CdZnGa4O8 [F-43m], +3% uniaxial strain along [001]; PBEsol; volume: 11.0 Å³/atom
Sn4Si4C5Ge3 [P3m1], +2.4% biaxial strain in the (0001) plane; rev-vdW-DF2; volume: 18.1 Å³/atom
GaInN2 [P4/mmm]; PBE; volume: 11.6 Å³/atom
W2Ni3Si [P6_3/mmc], -1% uniaxial strain along [0001]; r²SCAN+rVV10; density of states within about 0.4 eV of the Fermi level: 0.855 states/eV per atom; energy relative to the unstrained cell: 1.751 meV/atom; uniaxial stress, positive in tension: -4.802 GPa